crystal & case & functional & result \\
\hline
Cl substituting for Al at the Σ3 (111)[1-10] symmetric tilt grain boundary in CsCl-type IrAl & most stable site, one solute atom per 0.62 nm² & DFT (r2SCAN) & shortest Cl–Ir interatomic distance involving the solute 2.36 Å; shortest Cl–Al interatomic distance involving the solute 2.82 Å; net atomic charge of the Cl solute (Bader) -0.45 e; Voronoi cell volume of the Cl solute 18.2 Å³ \\
fcc Ir symmetric tilt Σ5 (210)/[001] GB with Cl solute & most stable site, one solute atom per 0.83 nm² & DFT (r2SCAN) & shortest Cl–Ir interatomic distance involving the solute 2.41 Å; net atomic charge of the Cl solute (Bader) -0.35 e; Voronoi cell volume of the Cl solute 17.8 Å³ \\